First-principles data

At the PBEsol level, a Sb-for-Ge substitution (site 2 of 3) in orthorhombic Sr2Pd3InGe4 (C222, No. 21) (1 in 12) shows a substitution energy E_sub of 0.03 eV.
At the PBEsol level, a (100) slab of ZrS (about 9 Å thick) shows a unit cell dimension a of 3.576 Å, a b-axis length of 5.408 Å, a mean nearest-neighbor separation of 2.522 Å and a z_max − z_min of the atomic positions of 7.560 Å.
According to TASK, a (100) slab of BaGaAlTe4 (about 8 Å thick (on the ordered crystal's own axes), with S for the outermost Te) has an electron affinity χ of 2.40 eV.
According to HSE06, Pd7InBi2Te2 (I4/mmm) has a density of electronic states g(E) within roughly 0.4 eV on either side of the Fermi level of 0.320 states/eV per atom.
According to HSE06, the (110) monoclinic SrReO3 surface (C2/m, No. 12) (15.6 Å film) has an ionization potential of 4.07 eV.
At the rev-vdW-DF2 level, neutral Ag on the Au site in hexagonal SrAu3Ag2 (P6/mmm, No. 191) (36-atom cell, from the pure elements) (remark: doubtful: it includes the strain energy of another functional's geometry) shows an E_f of 0.28 eV.
At the LDA level, As substituting for Se in Cd4SSeTe2 (I-42m) (1 in 4) (remark: doubtful: the moment doesn't fit the electron count, so bands are partly filled on this k-mesh) shows a net μ_spin per cell of 0.735 μB and a maximum local spin moment of 0.124 μB.
At the PBEsol level, a neutral Pd vacancy (site 3 of 5) in LaY3Pd12 (P4/mmm) (32-atom cell, from the pure elements) shows an E_f of 1.79 eV.
At the PBEsol level, the (100) tetragonal Ta2NbGa2 surface (P4/mbm, No. 127) (6.8 Å film) shows an E_surf of 2.86 J m⁻².
According to vdW-DF3-opt2, neutral H at an interstitial site in tetragonal Ti2Al (I4/mmm, No. 139) (27-atom cell, Ti-rich) (remark: doubtful: it includes the strain energy of another functional's geometry) has an E_f of -0.69 eV.
At the HSE12 level, a freestanding sheet of α-ZrI2 (4 layers) shows a calculated smallest valence-to-conduction band gap at the same k-point of 0.947 eV. In experiments on bulk ZrI2 (α (β-MoTe2 type), P21/m), the band gap is 0.1 eV (approximate, electrical).
At the r²SCAN level, Ge substituting for As (site 3 of 4) in InGa3As4 (Pm) (1 in 16) shows a substitution energy E_sub of 1.39 eV.
At the r2SCAN+SOC level, beta2-Na2ThF6 (remark: doubtful: it includes the strain energy of another functional's geometry) shows an enthalpy of formation of -3.83 eV per atom.
At the optB88-vdW level, the (010) orthorhombic Sr2CaGa2Ge2 surface (Immm, No. 71) (4.6 Å film) shows a work function of 2.75 eV.
According to HSE06, SrCo5P2 (Immm) has a calculated band gap Eg of 0.00 eV.
According to LDA+U, Zn substituting for Fe (site 2 of 2) in HFeO2 (P1) (1 in 16) has a net μ_spin per cell of 3.997 μB and a maximum local spin moment of 4.298 μB.